DFT results

clean, dimerized Si₀.₅Ge₀.₅(100) with p(2x2) dimer buckling, surface Ge atom (bonded to 3 Si, and to Ta of the adsorbate; 0.4 Å below the adsorbate-free surface's top heavy atom) beside intact adsorbed TaCl5, adsorbed at a surface density of 0.82 × 10¹⁴ per cm² | r2SCAN+rVV10 (remark: one random arrangement of the alloy; partly dissociated, with a bond stretched by over 18%) | shortest Ge–Si bond: 2.40 Å | longest Ge-Si bond distance: 2.42 Å | interatomic distance of the Ge-Ta bond (substrate to adsorbate): 2.73 Å